Computed values

When the (11-20) surface of CsClF6 (R-3) (3.9 Å film) is calculated with SevenNet-l3i5 (machine-learned potential), the surface energy γ is 0.04 J/m^2.